Simulation summary

- Cd3Sm (space group Pm-3m): anisotropic Eliashberg theory in r2SCAN T_c (anisotropic Eliashberg, r2SCAN) 4.0 K
- fluorite-type H2Nb: anisotropic Eliashberg theory in r2SCAN T_c (anisotropic Eliashberg, r2SCAN) 1.4 K
- Ga2La (space group P6/mmm): anisotropic Eliashberg theory in r2SCAN T_c (anisotropic Eliashberg, r2SCAN) 2.6 K